DFT results

diamond cubic Si in Fd-3m, Ge on Si's site next to interstitial Co, charge +1, spin 1, about C2v symmetry, nucleus: Co with 9 Si at 2.42 to 2.75 Å and 1 Ge at 2.77 Å, part of the defect and with the most spin by DD-PBE0 on HSE06 geometries => Voronoi atomic spin population ρ 1.603 electrons
4H-silicon carbide in P6_3mc, No. 186, Cu substituting for Si, 4H polytype, charge -1, spin 1, on the hexagonal site of Si, about C3v symmetry, nucleus: Cu with 4 C at 2.00 to 2.03 Å, part of the defect and with the most spin by DD-PBE0 on HSE06 geometries (remark: not fully relaxed) => Voronoi atomic spin population ρ 0.573 electrons